Computed values

## HfTi$_2$In [P4/mmm]
r2SCAN results
nearest neighbours (Hf–Ti): 3.00 Å
nearest neighbours (Ti–In): 3.00 Å

## CaPt4Ga2Al [R-3m]
r2SCAN results
nearest neighbours (Pt–Al): 2.42 Å
nearest neighbours (Pt–Ga): 2.49 Å
nearest neighbours (Ca–Pt): 3.12 Å

## Rb3Mn2F7 [I4/mmm]
r2SCAN+U results
nearest neighbours (Mn–F): 2.10 Å
nearest neighbours (Rb–F): 2.78 Å

## Nb2WSe6 [C2/m]
r2SCAN+rVV10 results
nearest neighbours (Nb–Se): 2.49 Å
nearest neighbours (W–Se): 2.59 Å

## C$_{21}$H$_{17}$ClFN$_3$O$_2$ [P1]
r2SCAN+rVV10 results
nearest neighbours (C–Cl): 1.73 Å

## PbTbCuSe3 [Pnma]
r2SCAN results
nearest neighbours (Cu–Se): 2.42 Å
nearest neighbours (Tb–Se): 2.85 Å
nearest neighbours (Pb–Se): 3.13 Å

## Ni$_8$SiP$_2$ [Immm]
r2SCAN results
nearest neighbours (Ni–P): 2.25 Å
nearest neighbours (Ni–Si): 2.31 Å

## In$_6$Ga$_5$Sn [C2/m]
r2SCAN results
nearest neighbours (Ga–Ga): 2.68 Å
nearest neighbours (In–Ga): 2.85 Å
nearest neighbours (In–Sn): 2.99 Å

## KScCu2P2 [P-3m1]
r2SCAN results
nearest neighbours (Cu–P): 2.27 Å
nearest neighbours (Sc–P): 2.81 Å
nearest neighbours (K–Cu): 3.39 Å

## ordered Cs$_{0.5}$Rb$_{0.5}$BiO$_2$ [C2]
r2SCAN results
nearest neighbours (Bi–O): 2.08 Å
nearest neighbours (Rb–O): 2.91 Å
nearest neighbours (Cs–O): 2.94 Å

## Ba2Zr6BBr17 [I4/m]
r2SCAN+rVV10 results
nearest neighbours (Zr–B): 2.33 Å
nearest neighbours (Zr–Br): 2.68 Å
nearest neighbours (Ba–Br): 3.31 Å

## Y$_3$Mg$_3$PtZn$_2$ [P$\bar{6}$2m]
r2SCAN results
nearest neighbours (Mg–Pt): 2.75 Å
nearest neighbours (Mg–Zn): 2.89 Å
nearest neighbours (Y–Pt): 3.00 Å

## Rb$_2$VBr$_6$ [Immm]
r2SCAN+U+rVV10 results
nearest neighbours (V–Br): 2.47 Å
nearest neighbours (Rb–Br): 3.61 Å

## Rh2Bi3 [P63/mmc]
r2SCAN results
nearest neighbours (Rh–Bi): 2.76 Å

## Cs$_2$CdGeS$_4$ [Fddd]
r2SCAN+rVV10 results
nearest neighbours (Ge–S): 2.23 Å
nearest neighbours (Cd–S): 2.53 Å
nearest neighbours (Cs–S): 3.59 Å

## Ba$_2$Sn$_2$Sb$_3$ [C2/m]
r2SCAN+rVV10 results
nearest neighbours (Sn–Sb): 2.91 Å
nearest neighbours (Ba–Sb): 3.47 Å

## LiSrUBr$_6$ [P$\bar{3}$1c]
r2SCAN+U results
nearest neighbours (Li–Br): 2.78 Å
nearest neighbours (U–Br): 2.93 Å
nearest neighbours (Sr–Br): 3.07 Å

## Cu$_2$AgAu [Cm]
r2SCAN results
nearest neighbours (Cu–Cu): 2.51 Å
nearest neighbours (Cu–Au): 2.67 Å
nearest neighbours (Cu–Ag): 2.68 Å

## AgMnF5 [C2/c]
r2SCAN+U results
nearest neighbours (Mn–F): 1.83 Å
nearest neighbours (Ag–F): 2.16 Å

## ordered Ba$_{0.5}$Sr$_{0.5}$NiAs$_2$ [Amm2]
r2SCAN results
nearest neighbours (Ni–As): 2.35 Å
nearest neighbours (Sr–As): 3.23 Å
nearest neighbours (Ba–As): 3.31 Å

## C13H11Cl2N3O3 [P21]
r2SCAN+rVV10 results
nearest neighbours (C–Cl): 1.73 Å

## Rb$_5$Pu$_2$F$_{12}$ [C2/m]
r2SCAN+U results
nearest neighbours (Pu–F): 2.26 Å
nearest neighbours (Rb–F): 2.73 Å

## Ag$_3$VCl$_2$F$_6$ [C2/m]
r2SCAN results
nearest neighbours (V–F): 1.79 Å
nearest neighbours (Ag–Cl): 2.46 Å

## K6Mg2O5 [C2/m]
r2SCAN results
nearest neighbours (Mg–O): 1.89 Å
nearest neighbours (K–O): 2.58 Å

## W$_3$Mo$_4$ [I4/mmm]
r2SCAN results
nearest neighbours (Mo–Mo): 2.73 Å
nearest neighbours (W–Mo): 2.74 Å

## EuMg$_3$SiN$_4$ [I4$_1$/a]
r2SCAN results
nearest neighbours (Si–N): 1.76 Å
nearest neighbours (Mg–N): 2.00 Å
nearest neighbours (Eu–N): 2.63 Å

## TiRhAs [F$\bar{4}$3m]
r2SCAN results
nearest neighbours (Rh–As): 2.54 Å
nearest neighbours (Ti–Rh): 2.54 Å

## Th$_2$Rh$_6$B [Fm$\bar{3}$m]
r2SCAN results
nearest neighbours (Rh–B): 2.12 Å
nearest neighbours (Th–Rh): 2.95 Å

## CaAuZn$_3$ [I4mm]
r2SCAN results
nearest neighbours (Zn–Zn): 2.54 Å
nearest neighbours (Au–Zn): 2.55 Å
nearest neighbours (Ca–Au): 3.14 Å

## Rh$_5$PdAl$_4$ [P4/mmm]
r2SCAN results
nearest neighbours (Rh–Al): 2.49 Å
nearest neighbours (Rh–Pd): 2.79 Å

## BaPt2Bi2 [P21/m]
r2SCAN+rVV10 results
nearest neighbours (Pt–Bi): 2.77 Å
nearest neighbours (Ba–Pt): 3.24 Å

## ordered FeSb$_{0.5}$As$_{1.5}$ [Pm]
r2SCAN results
nearest neighbours (Fe–As): 2.31 Å
nearest neighbours (Fe–Sb): 2.50 Å